{"formula": "CrWPt6", "sg": "P-6m2", "xc": "DFT-PBEsol", "elastic Debye temperature [K]": 302.1}
{"formula": "Ag3Cu3Sn2", "sg": "Pmmm", "xc": "DFT-r2SCAN", "elastic Debye temperature [K]": 215.7}
{"formula": "Mg4La4BiAs3O2", "sg": "Amm2", "xc": "DFT-r2SCAN", "elastic Debye temperature [K]": 338.1}
{"formula": "Sc3Pd4Zn2", "sg": "C2/m", "xc": "DFT-r2SCAN", "elastic Debye temperature [K]": 285.4}
{"formula": "MgY2", "sg": "I4/mmm", "xc": "DFT-HSE06", "elastic Debye temperature [K]": 315.4}
{"formula": "Rh2NiCuAl4", "sg": "Amm2", "xc": "DFT-PBEsol", "elastic Debye temperature [K]": 474.3}
{"formula": "Ga2TaBiO8", "sg": "Cmmm", "case": "at 6 GPa", "xc": "DFT-r2SCAN", "elastic Debye temperature [K]": 519.0}
{"formula": "Nb3Pd4Si4", "sg": "Immm", "xc": "DFT-PBEsol", "elastic Debye temperature [K]": 402.8}